Simulation summary

Task: estimate the transition-state theory on r²SCAN+rVV10 result for (cyclopentadienyl)tris(dimethylamido)hafnium adsorbed on a full inhibitor layer of aniline (bound by aniline + OH* → C6H6N* + H2O; 4.2 per nm²) on amorphous HfO2 surface bearing 6.7 OH groups per nm² (at a gas pressure of 10 Pa, in a 1.19 nm² simulation cell) (remark: not checked against measurements; one patch of a glass that a learned potential made; with estimated vibrations).
Answer: base-10 logarithm of the equilibrium fractional coverage of the intact adsorbate at 250 °C, without reactions -9.1

Task: estimate the r²SCAN+rVV10 result for a free-standing (001) film of 7 cation layers cut from θ (C2/m) Al2O3 (indexed on a 11.8 × 2.9 × 5.6 Å cell, bare) (remark: not checked against measurements; the k-mesh can miss a band edge).
Answer: ionization energy of the surface with the higher vacuum level 8.63 eV, surface ionization potential on the side where the vacuum level lies lower 6.85 eV, EA (higher-vacuum-level surface) 4.95 eV, electron affinity of the surface with the lower vacuum level 3.18 eV and calculated energy band gap (counting any surface states) 3.7 eV

Q: What does r²SCAN give for a Zr-site vacancy in Zr2Si (dizirconium silicide) in I4/mcm (remark: it's magnetic in only some functionals)?
A: The point-defect relaxation volume from a 192-site supercell calculation is -3.2 Å³ and the shortest vacancy–Si distance is 2.81 angstrom.

Q: What does RPBE on r²SCAN geometries give for silicon interstitial in amorphous WSi2 (relaxation started from the biggest holes in the network, averaged over sites) (remark: the same calculation in r2SCAN missed its lab check; a learned potential made the glass; single hops understate the barrier to diffusion)?
A: The min Em (single hop) is 0.70 eV and the transition-state solution energy for the easiest hop, relative to bulk silicon is 1.10 eV.

Q: What does r²SCAN give for the Sn–H complex (Sn_Ge–H_i) in zinc-blende SiGe (an ordered alloy, charge -1, C3v symmetry, local vibrational mode: the 3rd highest of 4, mostly of atoms other than the defect's H, degenerate) (remark: the cell may be too small)?
A: The change in harmonic wavenumber when one silicon-28 atom 1.61 Å from the defect's hydrogen is replaced by silicon-30 is -7.3 cm^-1.

Task: estimate the LDA on PBEsol geometries result for antisite disorder in Al3Hf in I4/mmm (D022 structure, long-range order parameter 0.75, where 1 is ordered and 0 random).
Answer: g(EF), electronic density of states per atom at the Fermi level 0.43 states/(eV atom) and E − E_perfect per atom 0.121 eV/atom

Task: estimate the ωB97M-V//ωB97X-D3(BJ) result for the gas-phase dissociation Ru(allyl)Cl(CO)3⁺ → Ru(allyl)Cl(CO)2⁺ + CO (remark: not checked against measurements).
Answer: dissociation energy D_0 1.20 eV

Q: What does PBE0-D3(BJ)//ωB97X-D3(BJ) give for OH⁻ formation from gaseous BH(OH)2 by electron-induced ion-pair dissociation, leaving BH(OH)⁺ (remark: not checked against measurements)?
A: The minimum energy thermochemically required for the reaction at 0 K is 11.71 eV.